Simulation summary

Experimentally, Sr2CrMoO6 (Fm-3m) has a Curie temperature of 473 K (B-site ordered perovskite). With PBE linear response, Monte Carlo, we obtain for cubic double perovskite Sr2CrMoO6 (transition: Curie) a Curie temperature from linear response of 482 K.
With PBE linear response, Monte Carlo, we obtain for NbV2O6 (niobium vanadium oxide) in P42/mnm (transition: Curie) a Curie temperature from linear response of 454 K.
With PBE linear response, Monte Carlo, we obtain for the Fe-Rh compound Fe3Rh in Pm-3m (transition: Curie) a Curie temperature from linear response of 904 K.
Calculations on the Mn-Ni-Al compound MnNi4Al in Cmcm (transition: Curie) with PBE linear response, Monte Carlo yield a Curie temperature from linear response of 565 K.
Calculations on Li3Ni2Ga3O8 (lithium nickel gallium oxide) in R-3m (transition: Curie) with r2SCAN linear response, Monte Carlo yield a Curie temperature from linear response of 440 K.